{"formula": "NbTi3Si4", "sg": "Pmmm", "case": "neutral Nb vacancy, 32 atoms per supercell, pure elements as reference", "xc": "PBE", "defect formation energy [eV]": 1.5}
{"formula": "GaP", "sg": "R-3m", "case": "neutral Ga vacancy, gallium-rich, 28 atoms/cell", "xc": "PET-OMat-S (machine-learned potential)", "defect formation energy [eV]": 2.6}
{"formula": "NbNiSi", "sg": "F-43m", "case": "neutral antisite Ni on the Nb sublattice, 24 atoms per supercell, pure elements as reference", "xc": "r2SCAN+rVV10", "remark": "doubtful: it includes the strain energy of another functional's geometry", "defect formation energy [eV]": 0.1}
{"formula": "ordered Ge0.5SiSn0.5C", "sg": "P3m1", "case": "neutral antisite Si on the Sn sublattice, 24 atoms per supercell, pure elements as reference", "xc": "AM05", "remark": "doubtful: it includes the strain energy of another functional's geometry", "defect formation energy [eV]": -1.2}
{"formula": "ordered MgGa0.5Al1.5O4", "sg": "Cm", "case": "neutral O vacancy (site 2 of 8), 28 atoms per supercell, pure elements as reference", "xc": "PBEsol", "defect formation energy [eV]": 4.5}
{"formula": "In2AlAs3", "sg": "Cm", "case": "neutral In vacancy, 30-atom cell, from the pure elements", "xc": "PBE", "remark": "doubtful", "defect formation energy [eV]": 3.3}
{"formula": "WC-type NbN", "sg": "P-6m2", "case": "neutral Nb vacancy, nitrogen-rich, 36 atoms/cell", "xc": "PET-MAD-S 1.6 (machine-learned potential)", "defect formation energy [eV]": 0.1}
{"formula": "Mo6IrCu", "sg": "P4/mmm", "case": "neutral antisite Ir on the Mo sublattice (next to 4 Cu and 8 Mo), 32 atoms per supercell, pure elements as reference", "xc": "PBE", "defect formation energy [eV]": -0.7}
{"formula": "C54 TiSi2", "case": "neutral antisite Si on the Ti sublattice, silicon-rich, 36 atoms/cell", "xc": "r²SCAN", "remark": "doubtful: it includes the strain energy of another functional's geometry", "defect formation energy [eV]": 3.2}
{"formula": "ordered ZnSe0.5S0.5", "sg": "P-4m2", "case": "neutral interstitial Li atom, 32-atom supercell at +2% equibiaxial strain parallel to (001), pure elements as reservoirs", "xc": "PET-OMAD-S+D3(BJ) (machine-learned potential)", "defect formation energy [eV]": -0.5}
{"formula": "TiGeO4", "sg": "Cmmm", "case": "neutral Ti vacancy, 24-atom cell, from the pure elements", "xc": "SevenNet-0+D3(BJ) (machine-learned potential)", "defect formation energy [eV]": 14.7}
{"formula": "GeSi2N4", "sg": "P2_1/m", "case": "neutral Si vacancy (site 1 of 2), 28 atoms per supercell, pure elements as reference", "xc": "PBEsol", "defect formation energy [eV]": 11.9}
{"formula": "ordered Sc0.4In0.4Al0.2N", "sg": "R3m", "case": "neutral Al vacancy, 40 atoms per supercell, pure elements as reference", "xc": "PET-OMat-S (machine-learned potential)", "defect formation energy [eV]": 6.7}
{"formula": "MgZn4O5", "sg": "R-3m", "case": "neutral O vacancy (site 1 of 3), 40-atom cell, from the pure elements", "xc": "MACE-MPA-0+D3(BJ) (machine-learned potential)", "defect formation energy [eV]": 5.9}
{"formula": "Si4Ge3Sn", "sg": "Cm", "case": "neutral Sn vacancy, 32-atom cell, from the pure elements", "xc": "PET-OMat-S (machine-learned potential)", "defect formation energy [eV]": 2.5}
{"formula": "TaNbCN", "sg": "R3m", "case": "neutral interstitial B atom, 28 atoms per supercell, pure elements as reference", "xc": "PBE", "remark": "doubtful: it includes the strain energy of another functional's geometry", "defect formation energy [eV]": 4.4}
{"formula": "ordered InTe0.5Se0.25S0.25", "sg": "P3m1", "case": "neutral Te vacancy (site 1 of 2), 32 atoms per supercell, pure elements as reference", "xc": "LDA", "remark": "doubtful: it includes the strain energy of another functional's geometry", "defect formation energy [eV]": 2.0}
{"formula": "TaVN2", "sg": "P-6m2", "case": "neutral Ta vacancy, 36 atoms per supercell, pure elements as reference", "xc": "MACE-MPA-0 (machine-learned potential)", "defect formation energy [eV]": 1.5}
{"formula": "WRe3B8", "sg": "Cm", "case": "neutral Re vacancy (site 2 of 2), 24-atom cell, from the pure elements", "xc": "optB88-vdW", "remark": "doubtful: it includes the strain energy of another functional's geometry", "defect formation energy [eV]": 5.2}
{"formula": "CrSi2", "sg": "I4/mmm", "case": "neutral H interstitial, 27-atom cell, Cr-rich", "xc": "PET-OMat-S (machine-learned potential)", "defect formation energy [eV]": 1.2}
{"formula": "ε-InSe", "case": "neutral In vacancy (site 2 of 2), indium-rich, 32 atoms/cell", "xc": "SevenNet-0+D3(BJ) (machine-learned potential)", "defect formation energy [eV]": 1.9}
{"formula": "Sn4Ge2Se3Te3", "sg": "P3m1", "case": "neutral Te vacancy (site 3 of 3), 36-atom cell, from the pure elements", "xc": "PBE", "remark": "doubtful: it includes the strain energy of another functional's geometry", "defect formation energy [eV]": 2.1}
{"formula": "pyrochlore NaSbO3", "case": "neutral interstitial Sb, 40 atoms per supercell, pure elements as reference", "xc": "PBE", "defect formation energy [eV]": 2.7}
{"formula": "ordered Ga1.5Al0.5O3", "sg": "Cm", "case": "neutral Al vacancy, 40 atoms per supercell, pure elements as reference", "xc": "SevenNet-l3i5 (machine-learned potential)", "defect formation energy [eV]": 12.0}
{"formula": "Sb6Se2Te7", "sg": "C2/m", "case": "neutral interstitial Sb, 30 atoms per supercell, pure elements as reference", "xc": "rev-vdW-DF2", "defect formation energy [eV]": 1.7}
{"formula": "Ba2NbTiO6", "sg": "P4/mmm", "case": "neutral O vacancy (next to 2 Nb), 30-atom cell, from the pure elements", "xc": "optB88-vdW", "remark": "doubtful: it includes the strain energy of another functional's geometry", "defect formation energy [eV]": 7.2}
{"formula": "Ga5AlP3As3", "sg": "P1", "case": "neutral Al-on-P antisite (site 3 of 3), 36-atom cell, from the pure elements", "xc": "RPBE", "remark": "doubtful: it includes the strain energy of another functional's geometry", "defect formation energy [eV]": 3.1}
{"formula": "Pt3S2Se4", "sg": "P-3m1", "case": "neutral antisite Se on the Pt sublattice (next to 3 S and 3 Se), 36 atoms per supercell, pure elements as reference", "xc": "optB88-vdW", "remark": "doubtful: it includes the strain energy of another functional's geometry", "defect formation energy [eV]": 1.9}
{"formula": "IrCoGeSi", "sg": "P2_1", "case": "neutral antisite Ir on the Co sublattice, 32 atoms per supercell, pure elements as reference", "xc": "r²SCAN", "remark": "doubtful: it includes the strain energy of another functional's geometry", "defect formation energy [eV]": -0.1}
{"formula": "InGaO3", "sg": "R32", "case": "neutral In vacancy, 40-atom cell, from the pure elements", "xc": "PBEsol", "defect formation energy [eV]": 8.0}
{"formula": "ordered CuIn0.5Al0.5O2", "sg": "P-3m1", "case": "neutral antisite Al on the In sublattice, 32 atoms per supercell, pure elements as reference", "xc": "PET-OMat-S (machine-learned potential)", "defect formation energy [eV]": -4.1}
{"formula": "Ga2AlAs3", "sg": "Pm", "case": "neutral antisite Ga on the Al sublattice (site 2 of 2), 24 atoms per supercell, pure elements as reference", "xc": "RPBE", "remark": "doubtful: it includes the strain energy of another functional's geometry", "defect formation energy [eV]": 0.3}